{"formula": "GaAsO₃", "sg": "#163", "xc": "r²SCAN+rVV10", "volume per atom [A^3/atom]": 13.1}
{"formula": "ZnZrF₆", "sg": "#148", "xc": "DFT-r2SCAN", "volumetric mass density [g/cc]": 3.83, "signed distance to the hull of all other phases (positive above) [meV per atom]": 15, "cohesive energy [eV per atom]": 5.04}
{"formula": "Cs₅Fe₂P₄", "sg": "#5", "xc": "DFT-r2SCAN", "volume per atom [A^3/atom]": 36.2}
{"formula": "CuTcF₆", "sg": "#2", "xc": "DFT-r2SCAN", "site magnetic moment (max.) [μ_B]": 1.65, "magnetisation μ_0M [T]": 0.00, "energy of the lowest non-ferromagnetic order relative to the ferromagnetic state [meV per magnetic atom]": -52}
{"formula": "Cs₄Fe₂O₃S₂", "sg": "#164", "xc": "r²SCAN+rVV10", "ΔE_f [eV per atom]": -1.56}
{"formula": "NaYb4LuO6", "sg": "C2/m", "xc": "DFT-r2SCAN", "net magnetization [μB per atom]": 0.00}
{"formula": "Ca₂MgH₄Te", "sg": "#123", "xc": "DFT-r2SCAN", "ΔE_f [eV per atom]": -0.73}
{"formula": "Mn₆FePtGe", "sg": "#6", "xc": "DFT-r2SCAN", "net magnetization [μB per atom]": 0.43}
{"formula": "Ba(ClO3)2", "sg": "Fdd2", "xc": "DFT-r2SCAN", "net magnetization [μB per atom]": 0.00}
{"formula": "Fe2Al5", "sg": "C2/m", "xc": "DFT-r2SCAN", "calculated bandgap energy [eV]": 0.00}
{"formula": "KMgBi", "sg": "P4/nmm", "xc": "DFT-r2SCAN", "volumetric mass density [g/cc]": 4.48, "cohesive energy [eV per atom]": 2.24}
{"formula": "K₄Ca₂As₂Te", "sg": "#139", "xc": "an optimally tuned hybrid with spin-orbit coupling", "calculated bandgap energy [eV]": 2.70}